Calculated properties

Crystal & Symmetry & System & Functional & Remark & Result \\
\hline
A-type La₂O₃ & - & point defect Ni_La, net spin moment: 5 μB for charge +2, 4 μB for charge +1 & HSE06 hybrid DFT & the same atoms are lower as another defect; the spin is unsure; from an extrapolated curve; such values missed their lab check & Franck–Condon energy E_FC in final charge state +2, from the ground-state geometry of initial charge state +1 1.03 eV \\
Al₂Pt & Fm-3m & point defect Fᵢ, energetically preferred site: F bonded to 2 Al, host Pt pushed off lattice sites & r2SCAN meta-GGA & rough, from a coarse k-mesh & defect relaxation volume 11.5 Å³ \\
gaseous Te(NHMe)2 & - & name: bis(methylamido)tellurium & G0W0@ωB97X-D3(BJ)//ωB97X-D3(BJ) & not checked against measurements & binding energy of the occupied level numbered 14 from the HOMO, degenerate sets counted once 27.1 eV \\
quartz (O₂Si) & P3₂21 & F_O-V_O associate, total magnetization (μB): 0 for q = +3, 1 for q = +2, metastable minimum for q = +2 & DD-r2SCAN & one charge is never the lowest (negative U); the pair isn't bound at some charges; an unsure charge correction; one vibration describes it poorly; the carrier changes its orbital on the way; from an extrapolated curve; such barriers missed their lab check, and real ones can be far lower & Marcus barrier height for electron trapping at the defect with charge +3 0.41 eV \\
rock salt MgO & - & Sc_Mg-V_O associate, charge 0, spin 1/2, about C2v symmetry, nucleus: O with 6 Mg at 2.09 to 2.13 Å, 3.61 Å from the atom with the most spin, mean of 4 alike & HSE06 hybrid DFT & - & ¹⁷O A_iso -10.4 MHz; axial component of the ¹⁷O hyperfine tensor, (A∥ − A_iso)/2 -1.24 MHz; ¹⁷O NQCC -0.09 MHz; Voronoi atomic spin population ρ 0.009 electrons; N_s↑ − N_s↓ in the atom's PAW sphere 0.001 electrons; PAW-sphere p spin population of the atom 0.005 electrons \\
P21/c monoclinic Hf₀.₅Zr₀.₅O₂ with 6.25% La and 3.12% Ce cation-site substitution and 1.56% compensating O-site vacancies & - & fully relaxed Zr₁₅Hf₁₄La₂CeO₆₃ supercell, one special quasi-random structure & HSE06 on r2SCAN+rVV10 geometries & not checked against measurements & computed energy gap (counting any defect levels) 3.61 eV \\
C₂SiTi₃ & P6₃/mmc & point defect Y_Si & RPBE on r2SCAN geometries & not checked against measurements & defect formation energy of dissolved Y, chemical potentials fixed by bulk Y and bulk Si 2.14 eV \\
the reaction CH3OH* → CH3* + OH* on Ru(0001) precovered with 2.9 CH2CHCH2 per nm² & - & 1.02 nm² cell & harmonic transition-state theory on optB88-vdW//rev-vdW-DF2 & the same calculation in rev-vdW-DF2 missed its lab check on clean surfaces' barriers; the program warned about an electronic state; a lower path, on which other bonds change too, may exist & decadic logarithm of the forward rate coefficient in s⁻¹ at 200 °C -3.7; decadic logarithm of the forward rate coefficient in s⁻¹ at 300 °C -0.9; decadic logarithm of the forward rate coefficient in s⁻¹ at 400 °C 1.1; common logarithm of the rate constant of the back reaction in s⁻¹ per site, at 300 °C and unit coverages -6.4; log10 of the unblocked reaction probability per gas-surface encounter at 300 °C (no blocking by the layer) -10.6 \\